ZrNb2VN4 (Pmm2), Sb substituting for Nb (site 1 of 2), 25% Sb; AM05; electronic density of states near the Fermi level (within about 0.4 eV) 0.342 states/eV per atom